1. MFM capacitor at V = 0 (film: Pca21 Hf₀.₅Zr₀.₅O₂ (001), both electrodes: Re (0001)), 8 cation planes thick, ordered alloy, hcp Re strained to fit the film, abrupt single-domain model, polarization counted from cubic fluorite, at the interface that the polarization points toward: r2SCAN+rVV10 (remark: not checked against measurements; the electrode is strained by up to 5.5%) areal density of contacts between zirconium in the film and rhenium in the electrode 15.1 per nm², minimum distance between Zr in the film and Re in the electrode 2.88 Å, average Zr(film)–Re(electrode) contact distance 3.22 Å